Crystal  Symmetry  Case  Method  Remark  Specific surface energy [J m-2]  observed
(110) MnRhP4 surface  P2/m  t_film = 9.7 Å  DFT-LDA  -  1.7  -
(0001) rhombohedral bismuth surface  -  t_film = 11.6 Å  PBEsol+SOC  doubtful: it includes the strain energy of another functional's geometry  0.3  Bi (phase not stated): mean surface energy = 0.55 J/m² (523 K)
(010) TiPtSi surface  Pnma  t_film = 9.5 Å  MACE-MPA-0+D3(BJ) (machine-learned potential)  -  3.0  -
L10 FePt  P4/mmm  (110) surface, 5.7 Å film  PET-OMat-S (machine-learned potential)  -  2.2  -
BiTaO4 (bismuth tantalate)  I41/amd  (110) slab, t_film = 7.9 Å  GGA-PBE  doubtful: it includes the strain energy of another functional's geometry  0.5  -
Ti3O5 (trititanium pentoxide)  Cmcm  (001) slab, t_film = 9.9 Å  r²SCAN  doubtful: it includes the strain energy of another functional's geometry  1.4  -
(11-20) ordered Sn0.5Si0.5C surface  P3m1  t_film = 6.7 Å  PBE+D3(BJ)  doubtful: it includes the strain energy of another functional's geometry  2.0  -
(001) NaBiO2 surface  C2/c  t_film = 9.6 Å  revPBE  -  0.3  -
Ca2Sn  Pnma  (001) surface, 19.2 Å film  r2SCAN+rVV10  doubtful: it includes the strain energy of another functional's geometry  1.2  -
(100) RuNiGe2 surface  P21  t_film = 9.4 Å  GGA-PBE  -  1.4  -
AgCuAl2  Imm2  (100) surface, 7.3 Å film  EAM (force field)  -  1.3  -
Ti (titanium)  Fm-3m  (110) slab, t_film = 8.6 Å  GGA-PBEsol  -  2.1  Ti (P63/mmc): mean surface energy = 1.7 J/m²
(100) ordered Sc0.6In0.4N surface  C2/m  t_film = 18.6 Å  PET-OMAD-S (machine-learned potential)  -  2.8  -
(010) ordered LiCl0.75Br0.25 surface  C2/m  t_film = 9.1 Å  GGA-PBE  doubtful: it includes the strain energy of another functional's geometry  0.3  -
LiBiO3 (lithium bismuthate)  R-3c  (11-20) slab, t_film = 5.5 Å  GGA-PBE  -  0.9  -
(10-10) NiPt surface  R-3m  t_film = 4.6 Å  GGA-PBEsol  -  2.3  -